Calculated properties

Compound & Space group & Theory & Remark & Result \\
\hline
Nb5Ge3B & P63/mcm & r2SCAN & - & mean interband ε2 from 800 to 2500 nm 44 \\
Y3Co2Pd & P4/mmm & r2SCAN & - & quadrupole coupling size (Pd) 70.2 MHz; highest NQR line (Pd) 21.1 MHz \\
CdNiF6 & R-3 & r²SCAN+U & - & electron effective mass 5.30 electron masses \\
monoclinic InTeCl (indium telluride chloride) & P21/c & r²SCAN+rVV10 & - & hole density of states mass 2.0 m_e; effective density of valence states at 300 K 7e+19 per cm³; distance to the next valence band 0.01 eV \\
tetragonal Sr3MnFeO7 & I4mm & r²SCAN+U & - & log moment slope with log volume 0.32; hydrostatic bulk modulus 144 GPa \\
hexagonal TcOs & P-6m2 & r2SCAN & - & states at the Fermi level 0.70 per eV per atom \\
orthorhombic Sc2Si3 & Fdd2 & r2SCAN & - & interband ε2 (0.5 eV) 48; interband ε2 (0.75 eV) 59; interband ε2 (1 eV) 48; interband ε2 (1.25 eV) 37; interband ε2 (1.5 eV) 30; interband ε2 (2 eV) 25 \\
monoclinic Ca3Cu3(PO4)4 & P21/c & r²SCAN+U & - & energy above hull 0.0 meV/atom; density 3.60 g/cm³ \\
orthorhombic Ba2SnBiSb & Pmmn & r²SCAN+rVV10 & - & electrons per atom (filled shells, Bi 6s) 1.9; band centre from the Fermi level (filled shells, Bi 6s) -10.88 eV; electrons per atom (filled shells, Bi 6p) 3.6; band centre from the Fermi level (filled shells, Bi 6p) -2.39 eV; electrons per atom (filled shells, Sb 5s) 1.8; band centre from the Fermi level (filled shells, Sb 5s) -8.87 eV \\
monoclinic Ba4Sr3Ca4 & C2/m & r2SCAN & metallic, and in good metals electrons carry most of the heat & bulk over shear modulus 1.56; longitudinal sound speed 2.77 km/s; transverse sound speed 1.63 km/s; mean sound speed 1.81 km/s; Debye temperature 143 K; minimum lattice thermal conductivity 0.24 W/(m K) \\
trigonal Mn2Ga2Se5 & P-3m1 & r²SCAN+rVV10 & - & energy above hull 19 meV/atom; cohesive energy 3.73 eV/atom; density 5.20 g/cm³ \\
cubic SrCaMgAl & F-43m & r2SCAN & - & states at the Fermi level 0.56 per eV per atom \\